{"compound": "unsupported 5-cation-layer (010) slab cleaved from ferroelectric o-ZrO₂ (Pca21)", "system": "bare slab, polar direction along c", "method": "HSE06 on r2SCAN+rVV10 geometries", "remark": "not checked against measurements; it may have no barrier to the lower form; only metastable", "magnitude of the difference between its faces' vacuum levels [eV]": 0.11}
{"compound": "a free-standing (100) film of 6 cation layers cut from antipolar orthorhombic (Pbca) Hf0.5Zr0.5O2", "system": "indexed on a 10.0 × 5.2 × 5.1 Å cell, Hf and Zr in alternate planes, with 3 H2O taken up on each face per 27 Å² cell", "method": "HSE06 on r2SCAN+rVV10 geometries", "remark": "not checked against measurements; some molecules are loosely bound and turn easily; sensitive to the arrangement of H", "magnitude of the difference between its faces' vacuum levels [eV]": 0.00}
{"compound": "free-standing (110) slab of tetragonal (P42/nmc) HfO₂ with 6 cation layers", "system": "NH₃ adsorbed on both surfaces at 2 per 26 Å² each, indexed to lattice parameters 3.6, 3.6 and 5.2 Å", "method": "PBEsol on r2SCAN+rVV10 geometries", "remark": "not checked against measurements; it may have no barrier to the lower form; sensitive to the arrangement of H; only metastable", "magnitude of the difference between its faces' vacuum levels [eV]": 0.02}